DFT results

formula & space group & theory & total magnetic moment per atom [μB per atom] \\
\hline
Cs2Ag3TlP2 & R3m & r²SCAN+rVV10 & 0.00 \\